Within rev-vdW-DF2, the Rh_Si defect in the topmost plane of the Si-terminated (111) surface of CoSi₂ (optimized geometry has Rh off its nominal site) (remark: this method missed its lab check on pure metals; the thin clean slab is slightly more stable with its upper planes slid) is found to have a reaction energy ΔE for host + Rh(s) → Rh-substituted host + Si(s) of 0.20 eV and a ΔE_seg (this site minus the equivalent site at 6.1 Å depth) of -0.08 eV.